## TlSrTiBr6 [Cc, no. 9]
r²SCAN+U+rVV10 results
effective electron mass at 11° to the [101] direction: 5.6 m_e
electron effective mass along [010]: 18 m_e
effective electron mass at 16° to the [10−1] direction: 20 m_e

## Sr3GeN3 [R-3]
HSE results
calculated Eg (direct): 1.17 eV
calculated Eg (with SOC): 0.79 eV

## SeF [P1, no. 1]
HSE results
calculated bandgap energy: 2.5 eV

## SrRhV2O8 [P-3m1]
r²SCAN results
L*: 47
colour parameter a*: -5
b* coordinate in CIELAB colour space: 0.00
chroma C*: 5

## Mg7FeSi4O16 [P-1, no. 2]
r²SCAN+U shifted to the HSE06 gap results
threshold energy for direct absorption of 1 per micrometer: 6.29 eV
calculated absorption threshold measured from the band-gap energy: 2.24 eV
threshold energy for direct absorption of 10 per micrometer: 7.22 eV
direct optical absorption coefficient α at λ = 589 nm: 0.00 per μm
ideal solar cell efficiency for a 0.5 μm thick absorber with direct absorption only: 0.0 %

## AgCrF6 [P-1, no. 2]
r²SCAN+U+rVV10 results
volume per atom: 12 Å³ per atom

## fcc copper
r²SCAN results
dNN(Cu–Cu): 2.53 angstrom

## PaTcIn [C2/m, no. 12]
r²SCAN results
interband contribution to ε2 at 3 eV: 19
interband contribution to ε2 at 5 eV: 11

## Rb5KH6 [C2/m, no. 12]
r²SCAN+rVV10 results
electron DOS mass mde: 1.1 m_e
effective density of states at the conduction band edge at 300 K: 2.8e+19 cm^-3
ΔE to next CB: 0.71 eV
effective hole mass: 1.1 m_e
hole DOS mass mdh: 3.5 m_e
effective valence band density of states (300 K): 1.7e+20 cm^-3

## Sc2PdGa [Pmma, no. 51]
r²SCAN results
Vzz(Pd): -3.08 ×10²¹ V/m²
(Vxx − Vyy)/Vzz at the Pd site: 0.49
magnitude of CQ(Pd): 49.1 MHz
Pd NQR frequency ν_NQR (highest line): 14.1 MHz
Vzz(Ga): 3.05 ×10²¹ V/m²
(Vxx − Vyy)/Vzz at the Ga site: 0.28

## Ti2PtCu [I4/mmm, no. 139]
r²SCAN results
N(EF) with SOC: 0.87 per eV per atom
cohesion energy calculated with SO coupling: 5.12 eV per atom

## Hf8C4N3 [C2/m, no. 12]
r²SCAN results
elastic constant C11: 476 GPa
elastic constant C12: 123 GPa
elastic constant C13: 124 GPa
elastic constant C22: 466 GPa
elastic constant C23: 123 GPa
elastic constant C33: 468 GPa